Calculated properties

compound & symmetry & case & functional & work of adhesion to Cu(111) by a learned potential, on a structure that it relaxed and DFT didn't [J/m²] & wetting ratio with Cu(111) by a learned potential, on a structure that it relaxed and DFT didn't \\
\hline
Ni$_{6}$Dy$_{3}$Si$_{2}$ & Im-3m & partner: Cu(111) & a learned potential, on a structure that it relaxed and DFT didn't & 2.86 & 0.80 \\